First-principles data

Formula, System, Method, Remark, Result
"AlMe3 adsorbed on TiN(111), with a full layer of O in the places of the next N, and H on one O in three", "non-dissociative adsorption, θ = 1.08 nm⁻²", r²SCAN+rVV10, an idealized termination, net Bader charge on the adsorbate 0.10 e; work function change on adsorption 1.00 eV
CHCHCHCHC(C)O on Ir(211), -, rev-vdW-DF2, -, net Bader charge on the adsorbate -0.75 e; work function change on adsorption (one adsorbate per 1.09 nm²) -0.28 eV; highest harmonic wavenumber of the adsorbate 3045 cm-1
H2 on C6H6-precovered Mo(110) (1.1 C6H6/nm²), surface cell area 1.75 nm², rev-vdW-DF2, -, net Bader charge on the adsorbate -0.17 e; work function change on adsorption -0.06 eV; highest harmonic wavenumber of the adsorbate 2552 cm-1
"MeCHO adsorbed on 4H-SiC(0001), with one OH on each top Si atom", "non-dissociative adsorption, θ = 1.02 nm⁻²", r²SCAN+rVV10, an idealized termination, net Bader charge on the adsorbate 0.02 e; vacuum level shift on adsorption -0.41 eV
ZrCl4 adsorbed on monolayer MoS2 (freestanding), "non-dissociative adsorption, θ = 0.72 nm⁻²", r²SCAN+rVV10, -, net Bader charge on the adsorbate -0.01 e; vacuum level shift on adsorption 0.06 eV
SiH3(NiPr2) on clean W(110), "non-dissociative adsorption, θ = 0.88 nm⁻²", r²SCAN+rVV10, "partly dissociated, with a bond stretched by over 18%; at best metastable, as a reacted form is lower in r2SCAN+rVV10", net Bader charge on the adsorbate -0.65 e; work function change on adsorption -0.84 eV
"H2S adsorbed on fluorinated bixbyite In2O3(111), with 3.4 bridging F per nm²", "coverage 0.56 per nm², intact", r²SCAN+rVV10, "at best metastable, as a reacted form is lower in r2SCAN+rVV10", net Bader charge on the adsorbate 0.12 e; vacuum level shift on adsorption -0.23 eV
CH3C(CH3)CHC(CH3)CH3 on Ru(0001), -, rev-vdW-DF2, "some starts fell apart, so it may be short-lived", net Bader charge on the adsorbate -0.33 e; work function change on adsorption (one adsorbate per 1.02 nm²) -1.08 eV; highest harmonic wavenumber of the adsorbate 3012 cm-1